DFT results

Compound & System & Theory & Shortest Cr-Mo distance from the solute [Å] & Bader charge of the Cr solute [e] & Hirshfeld magnetic moment of the Cr solute [μB] & Voronoi volume of the Cr solute [Å³] \\
\hline
Cr impurity at the Sigma 3 (112) symmetric tilt boundary about [1$\bar{1}$0] in bcc Mo & most stable site, one solute atom per 0.73 nm² & r2SCAN & 2.62 & 0.22 & 0.69 & 15.3 \\